Within r2SCAN+rVV10 with HSE06 band edges, the SrTl(100)/SrTiO3(100) interface, lattice match 3 (remark: this method failed a lab check: a barrier's change between two metals on one substrate) is found to have an n-type Schottky barrier height of 0.0925 eV and a p-type Schottky barrier height of 3.24 eV.